When a vacancy of P next to interstitial H in zinc-blende GaP (space group F-43m) (charge +1, spin 1/2, about Cs symmetry, nucleus: P with 4 Ga at 2.35 to 2.38 Å, 2.37 Å from the atom with the most spin, mean of 2 alike) is calculated with DD-PBE0 on HSE06 geometries (remark: this charge is never the stable one; the isotropic part lacks core polarization), the isotropic ³¹P hyperfine coupling a is 40.9 MHz and the axial ³¹P hyperfine coupling b (A∥ = a + 2b) is 7.42 MHz.